| Formula | Symmetry | System | Functional | Result | lab value |
|---|---|---|---|---|---|
| tetragonal TaVSi (112) | P4/nmm, No. 129 | - | r2SCAN | E$_{surf}$ 2.76 J m-2 | - |
| hexagonal WNi$_4$Os$_3$ | P$\bar{6}$m2, No. 187 | - | r2SCAN | shear modulus of elasticity 120 GPa; Young's modulus (Y) 318 GPa | - |
| orthorhombic FeSeBr | Pmn2$_1$, No. 31 | - | r2SCAN+rVV10 | cell volume per atom 26.7 Å^3/atom | - |
| hexagonal W$_3$Ni$_3$SiP$_2$ | P$\bar{6}$2m, No. 189 | - | r2SCAN | D$_{calc}$ 12.29 g/cm³; E$_{coh}$ 5.82 eV per atom; DOS(E$_F$) 0.28 per eV per atom | - |
| triclinic MnV$_2$O$_5$ | P1, No. 1 | - | r2SCAN+U | net spin moment 0.88 μB/atom | - |
| orthorhombic CsLu$_3$O$_5$ | Pnma, No. 62 | - | r2SCANh | calculated VBM–CBM gap 4.97 eV | - |
| rhombohedral Lu$_3$O$_4$Cl | R$\bar{3}$m, No. 166 | - | HSE06 | E$_{form}$ -3.40 eV per atom | - |
| monoclinic NiMnO$_2$(OH)$_2$ | P2$_1$/c, No. 14 | - | r2SCAN | shear modulus of elasticity 111 GPa; Young's modulus (Y) 277 GPa | - |
| monoclinic LiAuF$_4$ | P2$_1$/c, No. 14 | - | HSE06 | calculated VBM–CBM gap 4.17 eV | - |
| hexagonal LaGdF$_6$ | P$\bar{6}$m2, No. 187 | - | r2SCAN | calculated VBM–CBM gap 5.60 eV | - |
| hexagonal Y$_4$Sc$_3$As$_3$ | P6$_3$mc, No. 186 | - | PBE | cell volume per atom 24.2 Å^3/atom | - |
| alpha-Sr$_2$CrO$_4$ | I4/mmm, No. 139 | - | r2SCAN+rVV10 | bulk modulus B 148 GPa | - |
| orthorhombic LaAuO$_3$ | Pbcm, No. 57 | - | PBE | E$_{form}$ -1.90 eV per atom | - |
| HP2O2F3 | P-1 | - | r2SCAN+D3 | E$_{form}$ -2.00 eV per atom | - |
| cubic Laves phase HoAl$_2$ | - | - | r2SCAN, Reuss's bound at 300 K | r2SCAN Reuss-averaged bulk modulus at 300 K 84.7 GPa | - |
| cubic Re$_3$As | Pm$\bar{3}$n, No. 223 | no spin | PBE | D$_{calc}$ 17.30 g/cm³; E$_{coh}$ 5.84 eV per atom; DOS(E$_F$) 1.05 per eV per atom | - |
| rhombohedral MgZnO$_2$ | R$\bar{3}$m, No. 166 | - | r2SCAN | calculated VBM–CBM gap 3.38 eV | Mg0.5Zn0.5O (alloy): band gap 4.5 eV (film, metastable solid solution) |
| tetragonal Ba$_2$BiTaO$_6$ | I4/m, No. 87 | - | r2SCAN | net spin moment 0.00 μB/atom | - |
| hexagonal Mg$_2$NiSi | P6$_3$/mmc, No. 194 | - | PBE | E$_{form}$ -0.29 eV per atom | - |
| CsLuS2 | P63/mmc | - | r2SCAN | bulk modulus B 47 GPa | - |
| triclinic Na$_3$VNF$_5$ | P$\bar{1}$, No. 2 | - | r2SCAN+U | cell volume per atom 13.8 Å^3/atom | - |
| cubic Cs$_2$AgLaF$_6$ | Fm$\bar{3}$m, No. 225 | - | r2SCAN | net spin moment 0.00 μB/atom | - |
| CeMn2Ge2N | P4/mmm, #123 | - | r2SCAN | calculated VBM–CBM gap 0.00 eV | - |
| eta-carbide Mo$_3$Mn$_3$C | - | - | r2SCAN | net spin moment 0.41 μB/atom | - |